{"compound": "BaTiS2H2", "space_group": "Pmm2, no. 25", "method": "PET-OMat-S (machine-learned potential)", "formation energy [eV per atom]": -0.90}
{"compound": "Sc2InGaAl2N6", "space_group": "C2, no. 5", "method": "GLLB-SC", "calculated smallest direct gap [eV]": 3.722}